First-principles data

Q: What does PW6B95-D3(BJ)//ωB97X-D3(BJ) give for gaseous CoCp2?
A: The energy of the quartet relative to the doublet is 14.9 kJ/mol.

Task: estimate the PW6B95-D3(BJ)//ωB97X-D3(BJ) result for gaseous Ir(N(CH3)2)F5 (remark: spin-contaminated; strong spin-orbit coupling is left out).
Answer: energy of the quartet relative to the doublet 25.6 kJ/mol